Computed values

We ran r2SCAN on a Ga atom (neighbours O at 1.86, 1.90, 1.92, 1.97 and 2.19 Å; nearest metal Ga at 2.75 Å; 4.51 Å from the defect) at an O vacancy holding one H (charge 0; as H on metal; the missing O was bonded to 2 Ga and 1 Zn; nearest metals Ga at 1.7 Å, Ga at 1.8 Å, Zn at 2.0 Å, Zn at 3.8 Å and In at 3.8 Å) in amorphous InGaZnO4 (remark: a learned potential made the glass; it may ionize in a larger cell; this form is never the stable one in HSE06) and found that its s-channel spin population in the atom's projector augmented-wave sphere is 0.002 electrons, its spin-up minus spin-down p occupancy of the atom's PAW sphere is 0.001 electrons and its local d spin magnetization in the PAW sphere is 0.001 electrons.